monoclinic KCu3S2 (C2/m); DD-r2SCANH with spin-orbit coupling; difference between the lowest direct and fundamental band gaps (E_dir − E_g) in DD-r2SCANH: 0.07 eV
rhombohedral La2TeI2 (R-3m); r2SCAN+rVV10; elastic shear modulus: 9 GPa; Young's modulus E: 23 GPa
tetragonal RaGa2Cl8 (I-4); HSE06; computed E_g^dir: 5.60 eV
tetragonal NaLi3(NH2)4 (I-4); HSE06; computed bandgap energy: 4.12 eV
rhombohedral Cs7Th6Br6Cl25 (R-3); r2SCAN+rVV10; net magnetic moment μ: 0.00 μ_B/atom
orthorhombic Ba2ZnAs2 (Ibam); the RPA on formation and cohesion (on PBEsol's orbitals); RPA cohesive energy: 3.17 eV per atom
brucite Mg(OH)2 (P-3m1), spin polarization neglected; r2SCAN+rVV10; computed E_g^dir: 5.25 eV
Lu2MgS4 thiospinel; r2SCAN+rVV10; net magnetic moment μ: 0.00 μ_B/atom
trigonal NiAs2O6 (P-31m); r2SCAN+U; average volume per atom: 9.8 Å³ per atom
tetragonal ZnBeF4 (I41/a); r2SCAN+rVV10; net magnetic moment μ: 0.00 μ_B/atom
cubic RbTaF6 (Fm-3m); an optimally tuned hybrid (PBE-based); optimally tuned short-range exact-exchange fraction: 46.2 %; WF spread Ω for the orbital used to tune the hybrid: 2.44 Å²
monoclinic Cs3Ta2Te6 (Cm); r²SCAN; E_f: -0.83 eV per atom
anti-Ruddlesden-Popper Sr4Sb2O (I4/mmm); HSE06; computed E_g^dir: 1.69 eV
triclinic KMnF4 (P-1); PBE; net magnetic moment μ: 0.67 μ_B/atom
tetragonal KV2O2F5 (I4/mmm); r2SCAN+rVV10; net magnetic moment μ: 0.00 μ_B/atom
rhombohedral ZnPdO3 (R3c); vdW-DF-cx; net magnetic moment μ: 0.00 μ_B/atom
orthorhombic CsMn2F6 (Imma); r2SCAN+U; net magnetic moment μ: 1.00 μ_B/atom
RbLi3TiS4 (I222); r2SCANh; average volume per atom: 22.4 Å³ per atom
kieserite (MgSO4·H2O); PBE; E_f: -1.65 eV per atom; vs experiment: formation enthalpy = -382.9 kcal/mol for MgSO4(H2O)1 (298 K, crystalline)
CaGeN2 (Pna21); r²SCAN; D_calc: 4.31 g cm⁻³; energy relative to competing phases: 9 meV per atom; E_coh per atom: 4.68 eV per atom
rhombohedral Rb2LiGaF6 (R-3m); PBE; computed E_g^dir: 6.10 eV
rhombohedral Tl2Sr2Se3 (R-3m); PBE; net magnetic moment μ: 0.00 μ_B/atom
L10 FePd (P4/mmm); r²SCAN; D_calc: 9.84 g cm⁻³; energy relative to competing phases: 2 meV per atom; E_coh per atom: 4.50 eV per atom; electronic DOS g(E_F): 0.61 per eV per atom
Rb2MnF6 (Fm-3m); the calculation of magnetocrystalline anisotropy (cubic symmetry alone, to second order); MAE per unit volume K in r2SCAN with self-consistent spin-orbit coupling: 0.00 MJ/m³; MCA energy per magnetic atom calculated self-consistently with r²SCAN: 0.000 meV; self-consistent r2SCAN anisotropy field: 0.0 T; upper bound on (BH)_max from self-consistent r2SCAN: 0 kJ/m³; magnetic hardness parameter κ (self-consistent r2SCAN): 0.00
orthorhombic YCuS2 (Pnma); r²SCAN; E_f: -1.60 eV per atom
rhombohedral ordered TaTe0.5Se1.5 (R3m); optB86b-vdW (remark: the magnetic order is undecided); net magnetic moment μ: 0.05 μ_B/atom
trigonal Sc2Pt5In4 (P3m1); PBEsol, quasi-harmonic to first order; orientationally averaged linear TEC α at T = 300 K (GGA-PBEsol): 13.7 10⁻⁶/K; average linear thermal expansion coefficient from 300 to 1000 K calculated with PBEsol: 14.1 10⁻⁶/K; average Grüneisen parameter at 300 K (PBEsol): 2.60
monoclinic K2CuAuBr6 (P21/c); r²SCAN; E_f: -1.01 eV per atom
tetragonal LaOF; HSE06; computed E_g^dir: 6.49 eV; D_calc: 5.98 g cm⁻³; energy relative to competing phases: -61 meV per atom; vs experiment: LaOF (CaF2 type, Fm-3m): density = 6 g/cm³ (X-ray density from lattice constants, X-ray diffraction)
rhombohedral MnGeTe3 (R-3); r²SCAN; D_calc: 5.70 g cm⁻³; energy relative to competing phases: -2 meV per atom; E_coh per atom: 3.05 eV per atom; electronic DOS g(E_F): 0.42 per eV per atom
triclinic K3HTeO5 (P1); r2SCAN+rVV10; E_f: -1.56 eV per atom
orthorhombic Na2AuTl (Cmcm), spin polarization neglected; r²SCAN; average volume per atom: 24.9 Å³ per atom